Compound; Symmetry; Case; Functional; Remark; Result
MnRh7; Fm-3m, #225; -; PBEsol+DMFT; -; "maximum dynamically screened moment of a d shell in the paramagnetic state 3.403 μ_B; largest equal-time local magnetic moment of any d shell 3.599 μ_B"
Ta7Ni; Pm-3, #200; -; PBEsol+DMFT; -; "maximum dynamically screened moment of a d shell in the paramagnetic state 0.103 μ_B; largest equal-time local magnetic moment of any d shell 1.116 μ_B; quasiparticle mass enhancement 1.047"
MoFeIrPb; R3m, #160; on the lattice of MoFeIrGe; PBEsol+DMFT; -; "maximum dynamically screened moment of a d shell in the paramagnetic state 1.900 μ_B; largest equal-time local magnetic moment of any d shell 2.352 μ_B; quasiparticle mass enhancement 3.146"
TiMnCoGa; F-43m; -0.8% biaxial strain in the (001) plane; PBEsol+DMFT; -; "maximum dynamically screened moment of a d shell in the paramagnetic state 1.188 μ_B; largest equal-time local magnetic moment of any d shell 2.135 μ_B; quasiparticle mass enhancement 1.911"
Ta2OsIr2NiZn2; P-4m2, #115; -; PBEsol+DMFT; -; "maximum dynamically screened moment of a d shell in the paramagnetic state 0.102 μ_B; largest equal-time local magnetic moment of any d shell 0.982 μ_B; quasiparticle mass enhancement 1.101"
CsRuO3; R-3m, #166; on the lattice of RbRuO3; PBEsol+DMFT; -; "maximum dynamically screened moment of a d shell in the paramagnetic state 0.253 μ_B; largest equal-time local magnetic moment of any d shell 1.611 μ_B; quasiparticle mass enhancement 1.250"
CrPd2PtNi4; P4/mmm; -; PBEsol+DMFT; not the ground state; "maximum dynamically screened moment of a d shell in the paramagnetic state 3.488 μ_B; largest equal-time local magnetic moment of any d shell 3.758 μ_B"
VMn2Ge; P4/mmm, #123; -; PBEsol+DMFT; -; "maximum dynamically screened moment of a d shell in the paramagnetic state 0.540 μ_B; largest equal-time local magnetic moment of any d shell 1.970 μ_B; quasiparticle mass enhancement 1.689"
Sn3VS2Se6; P3m1, #156; -; PBEsol+DMFT; -; "maximum dynamically screened moment of a d shell in the paramagnetic state 1.409 μ_B; largest equal-time local magnetic moment of any d shell 2.119 μ_B; quasiparticle mass enhancement 2.431"
FePt2Ni; P4/mmm, #123; -; PBEsol+DMFT; -; "maximum dynamically screened moment of a d shell in the paramagnetic state 2.508 μ_B; largest equal-time local magnetic moment of any d shell 2.773 μ_B"
SrLaVO4; Cmcm, #63; -; PBEsol+DMFT; -; "maximum dynamically screened moment of a d shell in the paramagnetic state 1.806 μ_B; largest equal-time local magnetic moment of any d shell 2.112 μ_B; quasiparticle mass enhancement 6.886"
CoNiCu6; Cmmm, #65; -; PBEsol+DMFT; -; "maximum dynamically screened moment of a d shell in the paramagnetic state 1.066 μ_B; largest equal-time local magnetic moment of any d shell 1.694 μ_B; quasiparticle mass enhancement 2.424"